Computed values

Crystal & Case & Method & Remark & Result \\
\hline
gaseous AgCl⁻ & doublet, anion of: silver monochloride & ωB97X-D3(BJ) & - & q$_{Hirshfeld}$(Ag) -0.38 e; q$_{Hirshfeld}$(Cl) -0.62 e; Hirshfeld spin population ρ$_{spin}$(Ag) 0.93; Hirshfeld spin population ρ$_{spin}$(Cl) 0.07 \\
gaseous AgF2⁺ & triplet, cation of: silver difluoride & ωB97X-D3(BJ) & a ground state's spin is unsure & q$_{Hirshfeld}$(Ag) 0.96 e; lowest net atomic charge on F from Hirshfeld population analysis -0.11 e; most positive fluorine Hirshfeld atomic charge 0.15 e; Hirshfeld spin population ρ$_{spin}$(Ag) 0.47; minimum Hirshfeld atomic spin population ρ$_{s}$(F) 0.55; most positive spin population of an individual fluorine atom from Hirshfeld analysis 0.98 \\
gaseous Ag(C2H4)⁻ & singlet, in loosely held pieces, anion of: (ethylene)silver & ωB97X-D3(BJ) & - & q$_{Hirshfeld}$(Ag) -0.87 e \\
gaseous AgCl(C2H4)⁻ & doublet, anion of: chloro(ethylene)silver & ωB97X-D3(BJ) & - & q$_{Hirshfeld}$(Ag) 0.11 e; q$_{Hirshfeld}$(Cl) -0.58 e; Hirshfeld charge on the C2H4 ligand -0.53 e; Hirshfeld spin population ρ$_{spin}$(Ag) 0.16; Hirshfeld spin population ρ$_{spin}$(Cl) 0.01; Hirshfeld spin population on the ethylene ligand 0.83 \\
gaseous Ag(PF3)⁻ & singlet, anion of: (trifluorophosphine)silver & ωB97X-D3(BJ) & - & q$_{Hirshfeld}$(Ag) -0.68 e; q$_{Hirshfeld}$(PF3) -0.32 e \\
gaseous Ag(MeCp)⁻ & doublet, anion of: (methylcyclopentadienyl)silver & ωB97X-D3(BJ) & - & q$_{Hirshfeld}$(Ag) -0.21 e; MeCp Hirshfeld charge -0.79 e; Hirshfeld spin population ρ$_{spin}$(Ag) 0.89; Hirshfeld spin population (N$_{α}$ − N$_{β}$) of the CpMe moiety 0.11 \\
gaseous Ag(dmae)⁻ & doublet, rearranged, anion of: (2-dimethylaminoethoxo)silver & ωB97X-D3(BJ) & - & q$_{Hirshfeld}$(Ag) -0.31 e; Hirshfeld spin population ρ$_{spin}$(Ag) 0.90 \\
gaseous Ag(PH3) & name: (phosphine)silver & ωB97X-D3(BJ) & - & q$_{Hirshfeld}$(Ag) -0.13 e; Hirshfeld charge on PH3 0.14 e; Hirshfeld spin population ρ$_{spin}$(Ag) 0.89; Hirshfeld fragment spin of the phosphane ligand 0.11 \\